Computed values

HSEsol run on dibarium silicide (Ba2Si) (Pnma), (0 1 0) slab, film 10.5 angstroms in thickness finished: valence band maximum below the vacuum level = 2.2 eV
HSE06 hybrid DFT run on RhPoBr, neutral Rh vacancy in a sheet, supercell of 36 atoms finished: valence band maximum below the vacuum level = 5.6 eV
r²SCAN+D3(BJ) run on Zr2TiSe6 (P-31m), two-dimensional crystal, 2-layer finished: valence band maximum below the vacuum level = 5.8 eV
vdW-DF3-opt1 run on BeCdHgS3(11-20) surface (P3m1), film 7.8 angstroms in thickness finished: valence band maximum below the vacuum level = 6.0 eV
r²SCAN+D4 run on AlPSiS, two-dimensional crystal (remark: doubtful) finished: valence band maximum below the vacuum level = 6.5 eV
TASK run on Ag2SnSTe2 (Cmc21), (100) surface, 13.2 Å film finished: valence band maximum below the vacuum level = 5.1 eV
HSE06 hybrid DFT run on SnZrS3(0 1 0) surface (Pnma), film 5.5 angstroms in thickness finished: valence band maximum below the vacuum level = 6.3 eV
rev-vdW-DF2 run on epsilon-indium(II) selenide, two-dimensional crystal, 1-layer-thick film finished: valence band maximum below the vacuum level = 6.2 eV
DFT (PBEsol) run on RbNaHg2Br6(11-20) surface (R-3), film 10.7 angstroms in thickness finished: valence band maximum below the vacuum level = 6.7 eV
SCAN+rVV10 run on In2GaP2Sb(1 0 0) surface (I-4m2), film 8.4 angstroms in thickness finished: valence band maximum below the vacuum level = 4.7 eV
r2SCAN meta-GGA run on LiCaAs, slab model of the (001) surface, ≈8 Å thick, Ca → Ba substitution at the outermost Ca sites finished: valence band maximum below the vacuum level = 1.8 eV
r²SCAN+D3(BJ) run on BiSb5SeTe8 (Cm), two-dimensional crystal, 2-layer (remark: doubtful) finished: valence band maximum below the vacuum level = 4.9 eV
DFT (PBEsol) run on BaCdOS, slab model of the (11-20) surface, ~8 Å thick, indexed on the ordered crystal's axes finished: valence band maximum below the vacuum level = 4.6 eV
r2SCAN meta-GGA run on BaSrZnP2 (Cmc21), (100) surface, 6.4 Å film finished: valence band maximum below the vacuum level = 3.7 eV
HSE06 hybrid DFT run on Sc2Se3 (Fddd), (001) surface, 5.7 Å film finished: valence band maximum below the vacuum level = 5.7 eV
HSE06 hybrid DFT run on HgZn2SSe2(0 1 0) surface (Imm2), film 6.1 angstroms in thickness finished: valence band maximum below the vacuum level = 5.9 eV